Within PET-OMat-S (machine-learned potential), GaNi2BaSi [I4mm] is found to have an average volume per atom of 20 Å3/atom.
Within PBEsol, LiLaOS [P4/nmm] is found to have a density of 4.717 g/cm3, a mean distance to the closest neighbouring atom of 2.390 Å, a unit-cell parameter a of 3.977 Å, a lattice constant c of 8.631 Å and a ⟨d⟩ from the Li site to its 8 NNs of 2.623 Å.
ZrSiO4 [I41md] was studied in LDA (remark: doubtful), where its density equals 5.029 g/cm3. When ZrSiO4 (phase not stated) is measured, the density is 4.68 g/cm³.
InAsO4 [P3121] (on the lattice of InPO4) was studied in r2SCAN, where its mean distance to the closest neighbouring atom equals 1.754 Å and its ⟨d⟩ from the As site to its 4 NNs equals 1.697 Å.
Within PBEsol, WNbO4 [Cmmm] is found to have a maximum first-shell W–neighbour separation r_max of 2.036 Å.
WGeNi [Amm2] (in the unit cell of WGeSi) was studied in PBE, where its mean distance to the closest neighbouring atom equals 2.570 Å and its ⟨d⟩ from the Ni site to its 10 NNs equals 2.679 Å.
Li2MnF4 [Cmmm] (+2% biaxial strain in the (001) plane, other dimensions held) was studied in PBE+U, where its largest atomic spin magnetic moment equals 4.688 μB.
Within PBEsol, a two-dimensional (2D) nanosheet of SnTaS3Se (isotropic in-plane strain of +4%) is found to have a mean distance to the closest neighbouring atom of 2.493 Å, a height difference Δz between the highest and lowest atoms of 2.878 Å, a minimum first-shell distance around Ta of 2.347 Å and a maximum first-shell Ta–neighbour separation r_max of 2.686 Å.